{"compound": "CoMnLa", "space_group": "#74", "system": "biaxial ε∥ = -3%, (001) plane", "method": "PET-OMat-S (machine-learned potential)", "elastic strain energy [meV per atom]": 9.038, "average in-plane stress (σxx + σyy)/2 (tensile > 0) [GPa]": -2.407}
{"compound": "PbSiCSn", "space_group": "#160", "method": "optB86b-vdW", "mean density of states in a window of roughly ±0.2 eV centred on EF [states/eV per atom]": 0.354, "average band velocity magnitude at EF [10⁵ m/s]": 8.155}
{"compound": "BiInSr", "space_group": "#194", "method": "PBEsol", "mean density of states in a window of roughly ±0.2 eV centred on EF [states/eV per atom]": 0.466}
{"compound": "AlRuBi₂O₆", "space_group": "#148", "method": "PET-OMat-S (machine-learned potential)", "remark": "without LO-TO splitting", "highest Γ-point phonon frequency [cm^-1]": 651}
{"compound": "AlNbTiC", "space_group": "#164", "system": "ε_[0001] = +3.6%, uniaxial", "method": "r²SCAN", "volume per atom [Å^3/atom]": 15}
{"compound": "TiZrSi₂", "space_group": "#11", "system": "biaxial ε∥ = +3%, (100) plane", "method": "PBE", "mean density of states in a window of roughly ±0.2 eV centred on EF [states/eV per atom]": 0.313, "elastic strain energy [meV per atom]": 25.76, "average in-plane stress (σxx + σyy)/2 (tensile > 0) [GPa]": 7.800}
{"compound": "Zn₂CdMgO₄", "space_group": "#8", "method": "PBE+D3(BJ)", "formation energy from the elements [eV per atom]": -1.6}
{"compound": "iron(II) iodide (FeI₂)", "space_group": "#164", "method": "rev-vdW-DF2", "calculated energy band gap [eV]": 0.0}